Computed values

ScCu4Ag (F-43m); r2SCAN; mean atoms-in-molecules (AIM) basin volume for Sc 10.8 Å^3; mean atoms-in-molecules (AIM) basin volume for Cu 13.4 Å^3; mean atoms-in-molecules (AIM) basin volume for Ag 18.6 Å^3
Hf2Pt2SnGe (Pm); r2SCAN; mean atoms-in-molecules (AIM) basin volume for Hf 14.3 Å^3; mean atoms-in-molecules (AIM) basin volume for Pt 25.8 Å^3; mean atoms-in-molecules (AIM) basin volume for Sn 22.0 Å^3; mean atoms-in-molecules (AIM) basin volume for Ge 19.6 Å^3
WPd3Pt12 (P4/mmm); r2SCAN; mean atoms-in-molecules (AIM) basin volume for W 12.2 Å^3; mean atoms-in-molecules (AIM) basin volume for Pd 13.7 Å^3; mean atoms-in-molecules (AIM) basin volume for Pt 15.8 Å^3
Cs4RuO5 (C2); r2SCAN; mean atoms-in-molecules (AIM) basin volume for Cs 35.1 Å^3; mean atoms-in-molecules (AIM) basin volume for Ru 11.2 Å^3; mean atoms-in-molecules (AIM) basin volume for O 16.6 Å^3
DyMn2Ge2 (I4/mmm); r2SCAN; mean atoms-in-molecules (AIM) basin volume for Dy 17.4 Å^3; mean atoms-in-molecules (AIM) basin volume for Mn 14.0 Å^3; mean atoms-in-molecules (AIM) basin volume for Ge 22.3 Å^3
YMg7Zn5 (Imm2); r2SCAN; mean atoms-in-molecules (AIM) basin volume for Y 20.2 Å^3; mean atoms-in-molecules (AIM) basin volume for Mg 8.7 Å^3; mean atoms-in-molecules (AIM) basin volume for Zn 31.2 Å^3
BaPd2S4 (P21/m); r2SCAN; mean atoms-in-molecules (AIM) basin volume for Ba 26.7 Å^3; mean atoms-in-molecules (AIM) basin volume for Pd 19.4 Å^3; mean atoms-in-molecules (AIM) basin volume for S 23.0 Å^3
BaGaAl (C2); r2SCAN; mean atoms-in-molecules (AIM) basin volume for Ba 30.7 Å^3; mean atoms-in-molecules (AIM) basin volume for Ga 32.5 Å^3; mean atoms-in-molecules (AIM) basin volume for Al 25.0 Å^3
K3NpV2S6 (C2/m); r2SCAN; mean atoms-in-molecules (AIM) basin volume for K 20.4 Å^3; mean atoms-in-molecules (AIM) basin volume for Np 19.2 Å^3; mean atoms-in-molecules (AIM) basin volume for V 10.9 Å^3; mean atoms-in-molecules (AIM) basin volume for S 28.4 Å^3
ScMg2Bi (P4/mmm); r2SCAN; mean atoms-in-molecules (AIM) basin volume for Sc 15.7 Å^3; mean atoms-in-molecules (AIM) basin volume for Mg 15.1 Å^3; mean atoms-in-molecules (AIM) basin volume for Bi 47.5 Å^3
C9H10O4 (P-1); r2SCAN+rVV10; mean atoms-in-molecules (AIM) basin volume for C 9.0 Å^3; mean atoms-in-molecules (AIM) basin volume for H 5.6 Å^3; mean atoms-in-molecules (AIM) basin volume for O 14.6 Å^3
ZrTiSb2 (P21); r2SCAN; mean atoms-in-molecules (AIM) basin volume for Zr 16.1 Å^3; mean atoms-in-molecules (AIM) basin volume for Ti 13.0 Å^3; mean atoms-in-molecules (AIM) basin volume for Sb 28.1 Å^3
C4H16B2N2 (P-1); r2SCAN+rVV10; mean atoms-in-molecules (AIM) basin volume for C 8.8 Å^3; mean atoms-in-molecules (AIM) basin volume for H 7.6 Å^3; mean atoms-in-molecules (AIM) basin volume for B 2.6 Å^3; mean atoms-in-molecules (AIM) basin volume for N 9.8 Å^3
Ta2SiH (I4/mcm); r2SCAN; mean atoms-in-molecules (AIM) basin volume for Ta 14.5 Å^3; mean atoms-in-molecules (AIM) basin volume for Si 16.2 Å^3; mean atoms-in-molecules (AIM) basin volume for H 4.5 Å^3
Li6Co2O7 (P-1); r2SCAN+U; mean atoms-in-molecules (AIM) basin volume for Li 2.9 Å^3; mean atoms-in-molecules (AIM) basin volume for Co 6.7 Å^3; mean atoms-in-molecules (AIM) basin volume for O 13.6 Å^3
Rb2PaNpSe4 (P2/m); r2SCAN+rVV10; mean atoms-in-molecules (AIM) basin volume for Rb 28.1 Å^3; mean atoms-in-molecules (AIM) basin volume for Pa 22.7 Å^3; mean atoms-in-molecules (AIM) basin volume for Np 22.8 Å^3; mean atoms-in-molecules (AIM) basin volume for Se 36.8 Å^3
Ca6PtAg3 (P21/m); r2SCAN; mean atoms-in-molecules (AIM) basin volume for Ca 18.2 Å^3; mean atoms-in-molecules (AIM) basin volume for Pt 43.0 Å^3; mean atoms-in-molecules (AIM) basin volume for Ag 46.9 Å^3
Nb3NiSi3 (C2/m); r2SCAN; mean atoms-in-molecules (AIM) basin volume for Nb 14.5 Å^3; mean atoms-in-molecules (AIM) basin volume for Ni 12.9 Å^3; mean atoms-in-molecules (AIM) basin volume for Si 15.1 Å^3
La2AgGa3 (P3m1); r2SCAN; mean atoms-in-molecules (AIM) basin volume for La 23.5 Å^3; mean atoms-in-molecules (AIM) basin volume for Ag 24.4 Å^3; mean atoms-in-molecules (AIM) basin volume for Ga 24.3 Å^3
YCuSe2 (P1); r2SCAN; mean atoms-in-molecules (AIM) basin volume for Y 15.0 Å^3; mean atoms-in-molecules (AIM) basin volume for Cu 16.5 Å^3; mean atoms-in-molecules (AIM) basin volume for Se 32.4 Å^3
KNpF4 (Cmmm); r2SCAN+U; mean atoms-in-molecules (AIM) basin volume for K 18.3 Å^3; mean atoms-in-molecules (AIM) basin volume for Np 18.7 Å^3; mean atoms-in-molecules (AIM) basin volume for F 15.3 Å^3
Mn2MoAl (Fm-3m); r2SCAN; mean atoms-in-molecules (AIM) basin volume for Mn 13.8 Å^3; mean atoms-in-molecules (AIM) basin volume for Mo 18.4 Å^3; mean atoms-in-molecules (AIM) basin volume for Al 11.9 Å^3
Eu2TeF2 (I4/mmm); r2SCAN; mean atoms-in-molecules (AIM) basin volume for Eu 19.6 Å^3; mean atoms-in-molecules (AIM) basin volume for Te 43.9 Å^3; mean atoms-in-molecules (AIM) basin volume for F 13.8 Å^3
Rb2Ba3I8 (C2/m); r2SCAN+rVV10; mean atoms-in-molecules (AIM) basin volume for Rb 30.7 Å^3; mean atoms-in-molecules (AIM) basin volume for Ba 29.7 Å^3; mean atoms-in-molecules (AIM) basin volume for I 60.5 Å^3